GeSi2 (I-4m2) was studied in HSE03, where its calculated bandgap energy equals 1.0 eV.